Calculated properties

r2SCAN+SOC predicts that AlTi (No. 221) (with the lattice vectors of FeAl) has a density of states within about 0.2 eV of the Fermi level of 0.615 states/eV per atom.

DFT (PBEsol) predicts that Co2Fe3 (C2/m) has a mean distance from the Co site to its 8 nearest neighbours of 2.425 Å.

MACE-MPA-0 (machine-learned potential) gives D022 Al3V (+0.5% (110) biaxial strain) (remark: without LO-TO splitting) a top optical phonon of 331 cm⁻¹.

hybrid DFT (HSE06) predicts that Al2CaO4 (No. 11) (-0.8% (001) biaxial strain) has a longest distance from O to its first shell of neighbours of 1.985 Å and a strain normal to the (001) plane of 0.394 %.

rVV10 gives TiAs2O6Br2 (No. 147) (remark: doubtful: the cells may differ in a second way, such as a distortion that only some of them made, so their differences needn't come from the stated change; without LO-TO splitting) a top optical phonon of 877 cm⁻¹.

hybrid DFT (HSE06) gives BaClBr (P4/nmm) (on the lattice of SrClBr) a calculated smallest direct gap of 5.941 eV.

hybrid DFT (HSE06) gives Al3PtRu2 (No. 65) (remark: doubtful: it includes the strain energy of another functional's geometry) an energy of formation of -1.1 eV per atom.

hybrid DFT (HSE06) predicts that wurtzite BeTe (P63mc) has a calculated smallest direct gap of 3.536 eV. Experimentally, BeTe (F-43m) has a smallest direct gap of 4.2 eV.

LDA (VWN) gives Au2NiIn (I-4m2) a density of states within about 0.2 eV of the Fermi level of 0.485 states/eV per atom and a mean Fermi velocity of 6.616 10⁵ m/s.

hybrid DFT (HSE06) gives Ti5W (No. 155) a volume of 17 Å³ per atom.

LAK predicts that CaLu2Ru (P4/mmm) has a density of states within about 0.2 eV of the Fermi level of 0.487 states/eV per atom.

hybrid DFT (HSE06) gives Al3CuNi2 (Imma) a calculated band gap of 0.0 eV.

r2SCANh gives tetragonal TiPbO3 a calculated band gap of 2.9 eV.

hybrid DFT (HSE06) predicts that ordered CdTe0.25Se0.75 (No. 221) has a calculated band gap of 0.0 eV.

hybrid DFT (HSE06) predicts that cadmoselite (CdSe) has a calculated smallest direct gap of 1.561 eV. When it is measured, the band gap is 1.75 eV (hexagonal, 293 K).

DFT (r2SCAN) predicts that ZnSiN2 (I-42d) (+2.4% biaxial strain in the (001) plane) has a mean lattice thermal conductivity at 300 K of 38.78 W/(m K), a lattice thermal conductivity across the c axis at 300 K of 37.59 W/(m K), a lattice thermal conductivity along the c axis at 300 K of 41.18 W/(m K) and a mean lattice thermal conductivity at 300 K with a single isotope of each element of 40.29 W/(m K).